Computed values

Task: estimate the HSE06 result for a-HfO₂/a-SiO₂ interface with a nearby oxygen vacancy (depth in a-HfO₂ = 2.0 Å, relative to interface 1) (remark: one site in one model; the defect moves or rebonds away from this site; a lower structure may be missing; this method missed its lab check).
Answer: defect level (+2/0) above EV of a-HfO₂ 4.03 eV

Q: What does r2SCAN give for O_i near the a-HfO₂/a-Al₂O₃ interface (d = 3.1 Å from interface 1 into a-HfO₂, first shell: 2 Hf / 1 O (charge +2), 3 Hf (charge -2)) (remark: one site in one model; one charge is only metastable; the glass itself may hold the carrier; includes a wider rearrangement of the stack; the defect moves or rebonds away from this site; not converged with the cell's size; the same calculation in HSE06 missed its lab check)?
A: The defect level (+1/0) above EV of a-HfO₂ is -0.28 eV.